Computed values

With transition-state theory on r²SCAN+rVV10 (no better than guessing on published processes), we obtain for the initial uptake of tricarbonyl(trimethylenemethane)ruthenium after the inhibitor 3-hexyne (100 Pa; a full layer wherever it stays) on bare Ru(0001) versus amorphous Al2O3 with 7.2 OH per nm² (precursor at 10 Pa) (remark: this method missed its lab check on sticking probabilities; first steps on ideal surfaces, not a film's selectivity; one patch of a glass that a learned potential made; the limits are for a further step that takes 1 s or no time; the slab has a lower form; this approach missed its lab check on selectivity; uptake on Ru(0001) is rough) a lower limit of the common logarithm of the Ru(0001)-to-Al2O3 uptake-rate ratio at 150 °C of -13.4, a lower limit of the common logarithm of the Ru(0001)-to-Al2O3 uptake-rate ratio at 250 °C of -10.8, a lower limit of the common logarithm of the Ru(0001)-to-Al2O3 uptake-rate ratio at 350 °C of -8.9, an upper limit of log10 of the uptake rate on Ru(0001) over that on Al2O3 at 150 °C of -11.1, an upper limit of log10 of the uptake rate on Ru(0001) over that on Al2O3 at 250 °C of -8.8 and an upper limit of log10 of the uptake rate on Ru(0001) over that on Al2O3 at 350 °C of -5.9.